Compound & Space group & experimental value & Theory & Result \\
\hline
matlockite-type BaClF & P4/nmm & density = 4.51 g/cm³ (tetragonal, 291 K) & rev-vdW-DF2 & mass per unit volume 4.60 g cm⁻³; ΔE vs. competing phases -52 meV/atom \\
rhombohedral Y$_{2}$Ni$_{3}$Rh & R$\bar{3}$m & - & DFT-r2SCAN & mass per unit volume 8.05 g cm⁻³; ΔE vs. competing phases 36 meV/atom; cohesive energy 5.09 eV/atom; total density of states (TDOS) at E$_{F}$ 0.98 per eV per atom \\